Ti4C5 [I4/m] by DFT (LDA) -> formation energy per atom -0.04 eV per atom
Y₂GeBr₂ [R3̄m, rhombohedral] by DFT (LDA) -> formation energy per atom -1.74 eV per atom
Pb₃S₂Se [Immm, orthorhombic] by DFT-r2SCAN -> formation energy per atom -0.68 eV per atom
Li₂BaS₂ [I4/mmm, tetragonal] by PBEsol+D3 -> formation energy per atom -1.86 eV per atom
Cd₄SnTe₅ [Imm2, orthorhombic] by DFT (LDA) (remark: doubtful: it includes the strain energy of another functional's geometry) -> formation energy per atom -0.23 eV per atom
In₅N₂PSbAs [Cm, monoclinic] by PET-MAD-S 1.6 (machine-learned potential) -> formation energy per atom -0.07 eV per atom
Pt₇Cu [Fm3̄m, cubic] by DFT-HSE06 (remark: doubtful: it includes the strain energy of another functional's geometry) -> formation energy per atom -0.12 eV per atom
Lu2SiSe [P4/mmm] by DFT-HSE06 (remark: doubtful: it includes the strain energy of another functional's geometry) -> formation energy per atom -1.36 eV per atom
Mo₃W₃Pt₂ [R32, rhombohedral] by DFT-r2SCAN -> formation energy per atom -0.04 eV per atom
Ga₂Al₂P₃As [R3m, rhombohedral] by PET-OMat-S (machine-learned potential) -> formation energy per atom -0.48 eV per atom
Mg2CdZnTe4 [R3m] by DFT-r2SCAN -> formation energy per atom -0.79 eV per atom
KO₈ [F222, orthorhombic] by DFT-PBEsol -> formation energy per atom -0.39 eV per atom